Task: estimate the r2SCAN result for the (011) surface of BaCuSiTe3 [Pc].
Answer: surface energy per unit area 0.2 J/m²

Q: What does r²SCAN+rVV10 give for the (001) surface of Ni2MnTe3 [Pmmn]?
A: The surface energy per unit area is 0.2 J/m².